We ran RPBE//rev-vdW-DF2 on the reaction CH2* + O* → CH* + OH* on Rh(211) (remark: not checked against measurements) and found that its ΔE_rxn (species adsorbed separately) is -0.43 eV.
When the surface reaction BHBr_ads → BH_ads + Br_ads on single-crystal Mo(110) is calculated with r2SCAN+rVV10//rev-vdW-DF2 (remark: not checked against measurements), the ΔE_rxn (species adsorbed separately) is -1.05 eV.
When the reaction [C2H3O2]* + MoO2Cl2 → Cl* + [C2H3O2]MoO2Cl at a full inhibitor layer of acetic acid (bound by AcOH + OH* → C2H3O2* + H2O; 3.4 per nm²), less one molecule per cell, on amorphous WO3 with 4.1 OH per nm² (a model of tungsten's native oxide) (1.46 nm² cell) is calculated with ωB97M-V//r2SCAN+rVV10 (remark: not checked against measurements; one patch of a glass that a learned potential made), the ΔE, separated reactants → adsorbed products is -0.82 eV and the overall energy change of reaction from isolated reactants to isolated products is 0.02 eV.
We ran RPBE//rev-vdW-DF2 on *SiHF3 → *SiHF2 + *F on CoSi2(111) (Si-terminated) (remark: not checked against measurements) and found that its ΔE_rxn (species adsorbed separately) is -0.01 eV.
We ran rev-vdW-DF2//r2SCAN+rVV10 on the reaction O-H* + Si2Cl6 → O-Si(SiCl3)Cl2* + HCl on amorphous SiO2 with 4.1 OH per nm² (1.45 nm² cell) (remark: not checked against measurements; one patch of a glass that a learned potential made; the slab has a lower form) and found that its ΔE, separated reactants → adsorbed products is -0.86 eV, its overall energy change of reaction from isolated reactants to isolated products is -0.49 eV and its by-product desorption energy is 0.37 eV.
We ran r2SCAN on r2SCAN+rVV10 geometries on the reaction Si-Si + H2O → Si-OH + H-Si of one molecule with one Si-Si bond in hydrogenated amorphous silicon carbide (SiC:H) with 42% H (modelled as Si40C44H60) (mean over 3 typical bonds) (remark: the same calculation in r2SCAN+rVV10 missed its lab check on reaction energies; the glass is a bond-switching model; many such bonds gave no path) and found that its E(product) − E(empty glass) − E(free molecule) is 0.24 eV.
When the dissociation of adsorbed HCO into adsorbed CH and adsorbed O on the Ru/Si-terminated (110) surface of CsCl-type RuSi is calculated with RPBE//rev-vdW-DF2 (remark: not checked against measurements), the ΔE_rxn (species adsorbed separately) is -0.01 eV.
When the elementary step CHCO* + * → CH* + CO* on Ir(211) is calculated with rev-vdW-DF2 (remark: not checked against measurements), the ΔE_rxn (species adsorbed separately) is -1.12 eV.